{"formula": "sinoite (disilicon dinitride oxide)", "case": "Al_Si-O_N pair, charge -1, spin 1/2, about C1 symmetry, nucleus: O with 2 Si at 1.62 to 1.63 Å, 3.54 Å from the atom with the most spin", "xc": "PBEsol on HSE06 geometries", "remark": "this charge is never the stable one", "¹⁷O isotropic hyperfine coupling constant [MHz]": -7.42, "anisotropic part b of the ¹⁷O hyperfine interaction (A∥ = a_iso + 2b) [MHz]": -1.25, "¹⁷O quadrupole coupling constant [MHz]": -5.13, "Voronoi spin population of the atom [electrons]": 0.038}
{"formula": "clean Pd(111)", "case": "C atom (in C2H5Al; bonded to 3 H and C) of reacted AlEt3 (split into C2H5Al (on Pd) and 2 × C2H5 (on Pd)), adsorption density 0.95 nm⁻²", "xc": "PBEsol ΔSCF on r2SCAN+rVV10 geometries", "remark": "its lab check passed, but had no case like this; other products may be lower; a charge-transfer final state, so the main line may lie higher", "binding energy of the C 1s photoemission line (zero at the Fermi level, calibrated using one measured line) [eV]": 284.48}
{"formula": "gaseous TaCl4(OtBu)", "case": "name: (tert-butoxo)tetrachlorotantalum", "xc": "binary-encounter-Bethe (BEB) theory on G0W0 levels//ωB97X-D3(BJ)", "remark": "not checked against measurements", "total electron ionization (EI) cross-section maximum [Å²]": 30.8, "incident electron energy at maximum ionization cross section [eV]": 72}
{"formula": "cubic yttrium(III) oxide", "case": "Hf_Y-Si_Y pair, global-minimum configuration found for each charge state", "xc": "HSE06", "remark": "not checked against measurements", "formation energy relative to the unstrained crystal at -1.5% hydrostatic volume strain, defect charge 0 [meV]": -140, "formation energy relative to the unstrained crystal at +1.5% hydrostatic volume strain, defect charge 0 [meV]": 128, "strain-induced change in formation energy of the defect in charge state 0, most favourable orientation, (001) biaxial strain of -2% [meV]": -296, "strain-induced change in formation energy of the defect in charge state 0, most favourable orientation, (001) biaxial strain of +2% [meV]": 26, "ΔE_form (-1% strain, uniaxial stress ∥ [110], q = 0, most stable orientation) [meV]": -134, "ΔE_form (+1% strain, uniaxial stress ∥ [110], q = 0, most stable orientation) [meV]": -48}
{"formula": "B at the Σ3 (112)[1-10] symmetric tilt grain boundary in fcc Cu", "case": "interstitial, 1.6 solute atoms per nm²", "xc": "r2SCAN", "minimum B-Cu distance [Å]": 2.03, "B solute Bader net charge [e]": -0.32, "expansion normal to the boundary relative to the clean boundary [Å]": 0.16}
{"formula": "reaction Ti(CH3)2Cp2(g) + 2 SiHCl3(g) + 18 H2(g) → TiSi2(s) + 12 CH4(g) + 6 HCl(g)", "xc": "ωB97M(2) with measured sublimation enthalpies and rev-vdW-DF2's formation energy of the solid", "remark": "the same calculation in ωB97M-V missed its lab check", "ΔH_rxn(298 K) [eV]": -7.70}
{"formula": "the reaction MoCl5* → MoCl4* + Cl* on Si-terminated Mo3Si(110) precovered with 17.7 Mo per nm²", "case": "1.35 nm² cell", "xc": "harmonic transition-state theory on rev-vdW-DF2", "remark": "this method missed its lab check on clean surfaces' barriers; an adsorbed state may be short-lived; it may split as it lands; may be too fast, as any rise to the separated fragments isn't counted; a reactant or product has no intact minimum; further bonds break past the saddle", "log₁₀ of the forward rate constant kf (s⁻¹) at 200 °C": 12.1, "log₁₀ of the forward rate constant kf (s⁻¹) at 300 °C": 12.2, "log₁₀ of the forward rate constant kf (s⁻¹) at 400 °C": 12.3}
{"formula": "monoclinic HfO2", "sg": "P21/c", "case": "Ba on Hf's site next to Sn on Hf's site, charge -1, spin 1/2, about C1 symmetry, nucleus: Sn with 6 O at 1.99 to 2.15 Å, part of the defect, 2.91 Å from the atom with the most spin", "xc": "HSE06", "remark": "the isotropic part lacks core polarization", "smallest-magnitude principal value of the ¹¹⁹Sn hyperfine tensor [MHz]": 104, "principal ¹¹⁹Sn hyperfine coupling constant of intermediate magnitude [MHz]": 106, "A(¹¹⁹Sn) principal value (largest in magnitude) [MHz]": 118}
{"formula": "thermal ALD of TiSi on Si-terminated TiSi(210) (axes b < c < a) from TiCpCl3, then SiH2I2", "case": "doses: 10 Pa for 2 s then 100 Pa for 10 s, with 5 s purges", "xc": "a mean-field microkinetic model on optB88-vdW//rev-vdW-DF2 (worse than guessing on published processes)", "remark": "this model missed its lab check; the model has no sink for the precursor's carbon, so any that stays limits growth; some by-products' volatility is assumed; no growth of TiSi, with solid SiC favoured; that may be false, as this functional puts deposition too far uphill", "net Si loading per cycle at T = 100 °C [atoms/nm²]": 0.00, "net Ti loading per cycle at T = 100 °C [atoms/nm²]": 0.00, "net Si loading per cycle at T = 200 °C [atoms/nm²]": 0.00, "net Ti loading per cycle at T = 200 °C [atoms/nm²]": 0.00, "net Si loading per cycle at T = 300 °C [atoms/nm²]": 0.00, "net Ti loading per cycle at T = 300 °C [atoms/nm²]": 0.00}
{"formula": "2-atom aluminum cluster adsorbed on the α-cristobalite SiO2(101) surface bearing 2.4 trimethylsiloxy and 2.4 OH groups per nm²", "case": "lowest total energy among the structures sampled, no cluster-surface reaction", "xc": "PBEsol", "remark": "the same calculation in r2SCAN+rVV10 missed its lab check; may include a change of the surface itself; an atom lies within the surface; includes the cost of raising sunken adatoms to the surface", "−E_form per atom of the adsorbed cluster, relative to isolated adatoms (positive = stable) [eV]": 0.39, "energy to remove one atom from the cluster as an isolated adatom [eV]": 0.77}
{"formula": "clean AlN(10-10)", "case": "surface Al atom (bonded to 3 N, and to I of the adsorbate; 0.1 Å below the adsorbate-free surface's top heavy atom) beside reacted SiH2I2 (split into H2ISi (on Al and N) and I (on Al)), adsorption density 1.08 nm⁻²", "xc": "PBEsol ΔSCF on r2SCAN+rVV10 geometries", "remark": "its lab check passed, but had no case like this; its calibration, in a metal, may not carry over; other products may be lower", "binding energy Eb of the aluminum 2p3/2 level with respect to the vacuum level of the surface without adsorbates (calibrated to one measured line) [eV]": 77.74}
{"formula": "β-Si3N4(0001) with a mixed termination of 6.0 OH nm⁻² and 6.0 NH nm⁻²", "case": "etch step (*N)2(*NH)Si(OH) + H2O(g) → (*N)(*NH)Si(OH)2 + *NH (H2O breaking the Si-N back bond (to *N), with a neighbouring group of the surface as the proton's relay), simulation cell of 1.50 nm²", "xc": "transition-state theory on r2SCAN+rVV10", "remark": "this method missed its lab check on barriers; the saddle may be that of another motion; the surface is metastable, as it has a lower form", "log10 of the forward rate per vacant site (s⁻¹) from the gas at a reactant partial pressure of 1 Torr and 25 °C": -22.5, "log10 of the forward rate per vacant site (s⁻¹) from the gas at a reactant partial pressure of 1 Torr and 250 °C": -12.2, "log10 of the forward rate per vacant site (s⁻¹) from the gas at a reactant partial pressure of 1 Torr and 600 °C": -6.6, "base-10 logarithm of the first-order rate constant in s⁻¹ for reaction of the adsorbed reactant at 25 °C": -21.5, "base-10 logarithm of the first-order rate constant in s⁻¹ for reaction of the adsorbed reactant at 250 °C": -7.1, "base-10 logarithm of the first-order rate constant in s⁻¹ for reaction of the adsorbed reactant at 600 °C": 0.5}